First-principles data

Compound  Case  Theory  Remark  Result
bare Pt(111)  ordered monolayer of the phosphonic acid C11H26NO3P (R-PO(OH)2 → RPO3H* + ½ H2, R = 11-aminoundecyl), 3.75 molecules per nm², 1 per cell  optB88-vdW on rev-vdW-DF2 geometries  this kind of calculation missed its lab check; such changes were mostly too negative; noisy by about 0.05 eV  change in work function on coating -2.37 eV
clean Ru(0001) single-crystal surface  ordered monolayer of the phosphonic acid C6H2F5O3P (R-PO(OH)2 → RPO3H* + ½ H2, R = pentafluorophenyl), areal density 3.97 nm⁻², 2-molecule supercell  rev-vdW-DF2  this kind of calculation missed its lab check; such changes were mostly too negative  change in work function on coating -0.76 eV
bare GaN(10-10)  ordered monolayer of the thiol C4H10S (R-SH → RS* + H*, R = butyl, H* on a surface anion), 3.04 molecules per nm², 1 per cell  rev-vdW-DF2  this kind of calculation missed its lab check; such changes were mostly too negative  change in work function on coating (the step in the vacuum level, with no band bending) -0.29 eV
adsorbate-free rutile-type TiO2(110)  ordered monolayer of the phosphonic acid C11H23O3P (R-PO(OH)2 → RPO3H* + H*, R = undec-10-enyl, H* on a surface anion), areal density 2.61 nm⁻², 1-molecule supercell  BEEF-vdW on rev-vdW-DF2 geometries  this kind of calculation missed its lab check; sensitive to the slab's thickness; such changes were mostly too negative  change in work function on coating (the step in the vacuum level, with no band bending) -0.95 eV
clean Ta(110) single-crystal surface  ordered monolayer of the thiol C6H5F9S (R-SH → RS* + ½ H2, R = 1H,1H,2H,2H-perfluorohexyl), areal density 3.26 nm⁻², 1-molecule supercell  r²SCAN+rVV10 on rev-vdW-DF2 geometries  this kind of calculation missed its lab check; such changes were mostly too negative  change in work function on coating -0.20 eV
bare wurtzite ZnO(10-10)  ordered monolayer of the amine C12H27N (R-NH2 → RNH2*, R = dodecyl), areal density 4.47 nm⁻², 3-molecule supercell  BEEF-vdW on rev-vdW-DF2 geometries  this kind of calculation missed its lab check; such changes were mostly too negative  change in work function on coating (the step in the vacuum level, with no band bending) -2.58 eV
clean Al(111) single-crystal surface  ordered monolayer of the phosphonic acid C7H9O3P (R-PO(OH)2 → RPO3H* + ½ H2, R = benzyl), areal density 4.15 nm⁻², 2-molecule supercell  r²SCAN+rVV10 on rev-vdW-DF2 geometries  this kind of calculation missed its lab check; such changes were mostly too negative; a thicker slab binds a little more weakly  change in work function on coating -1.72 eV
pristine m-HfO2(001)  ordered monolayer of the thiol C11H25NS (R-SH → RS* + H*, R = 11-aminoundecyl, H* on a surface anion), areal density 3.79 nm⁻², 1-molecule supercell  rev-vdW-DF2  this kind of calculation missed its lab check; such changes were mostly too negative; the surface may rebuild to a lower form  change in work function on coating (the step in the vacuum level, with no band bending) -1.16 eV
adsorbate-free rutile-type SnO2(110)  ordered monolayer of the phosphonic acid C10H6F17O3P (R-PO(OH)2 → RPO3H* + H*, R = 1H,1H,2H,2H-perfluorodecyl, H* on a surface anion), areal density 3.11 nm⁻², 2-molecule supercell  optB88-vdW on rev-vdW-DF2 geometries  this kind of calculation missed its lab check; sensitive to the slab's thickness; such changes were mostly too negative; a proton has passed between the heads, so the equation gives their average form  change in work function on coating (the step in the vacuum level, with no band bending) -0.17 eV
adsorbate-free θ-phase TaN(0001) with Ta as the top layer  ordered monolayer of the carboxylic acid C13H26O2 (R-COOH → RCOO* + ½ H2, R = dodecyl), areal density 5.38 nm⁻², 2-molecule supercell  r²SCAN+rVV10 on rev-vdW-DF2 geometries  this kind of calculation missed its lab check; such changes were mostly too negative; a carboxylate has bent over, and binds through its carbon too  change in work function on coating -1.84 eV
clean Ti(0001) single-crystal surface  ordered monolayer of the thiol C10H5F17S (R-SH → RS* + ½ H2, R = 1H,1H,2H,2H-perfluorodecyl), areal density 2.69 nm⁻², 1-molecule supercell  optB88-vdW on rev-vdW-DF2 geometries  this kind of calculation missed its lab check; r2SCAN+rVV10's magnetism here may be an artefact; such changes were mostly too negative; noisy by about 0.05 eV; without spin, though the layer may be magnetic  change in work function on coating -0.88 eV
bare (10-10)-oriented AlN surface  ordered monolayer of the carboxylic acid C13H23F3O2 (R-COOH → RCOO* + H*, R = 12,12,12-trifluorododecyl, H* on a surface anion), areal density 2.59 nm⁻², 2-molecule supercell  optB88-vdW on rev-vdW-DF2 geometries  this kind of calculation missed its lab check; such changes were mostly too negative  change in work function on coating (the step in the vacuum level, with no band bending) -1.06 eV